r2SCAN predicts that In1 Mn2 Sb1 Te1 (I4mm, #107) has a ρ_calc of 5.45 g cm⁻³ and an atomization energy per atom of 3.00 eV/atom.

r2SCAN+rVV10 predicts that Br2 Cl1 Cs1 Ge1 (Cm, #8) has a ρ_calc of 3.95 g cm⁻³, an E_hull (compound itself excluded from the hull) of -5 meV/atom and an atomization energy per atom of 3.17 eV/atom.